Computed values

[DFT-r2SCAN] Tm₄MgRu₃ in No. 229 (remark: 4f moments left out): net magnetization = 0.00 μB per atom
[DFT-r2SCAN] Th₄GeSe₃ in No. 139: net magnetization = 0.00 μB per atom
[DFT-r2SCAN] LaMgGa in P-62m: net magnetization = 0.00 μB per atom
[r²SCANh] Ag₁₂Al₁₁SbSe₁₂S₁₂ in No. 1: net magnetization = 0.00 μB per atom
[r²SCAN+rVV10] BaZn₂(AsO₄)₂ in No. 14: net magnetization = 0.00 μB per atom
[DFT-r2SCAN] Ba2ScO3F in Immm: net magnetization = 0.00 μB per atom
[r²SCAN+U+rVV10] WMo₇Br₁₆Cl₈ in No. 8: net magnetization = 0.00 μB per atom
[r²SCAN+rVV10] BaAu2Zn2 in P4/nmm: net magnetization = 0.00 μB per atom
[DFT-r2SCAN] Tm₂N in No. 166 (remark: 4f moments left out; the magnetic order is undecided): net magnetization = 0.00 μB per atom
[r²SCAN+rVV10] AcIr2In2 in I4/mmm: net magnetization = 0.00 μB per atom
[DFT-r2SCAN] Zr₃Ru in No. 123: net magnetization = 0.00 μB per atom
[DFT-r2SCAN] KAsO₃ in No. 2: net magnetization = 0.00 μB per atom
[DFT-r2SCAN] Sr10Fe10O29 in Pmmm: net magnetization = 0.00 μB per atom
[r²SCAN+rVV10] Ba₂Y₃S₆ in No. 12: net magnetization = 0.00 μB per atom
[r²SCAN+rVV10] Sc2CBi in P63/mmc: net magnetization = 0.00 μB per atom
[DFT-r2SCAN] Sr₂GeO₄ in No. 139: net magnetization = 0.00 μB per atom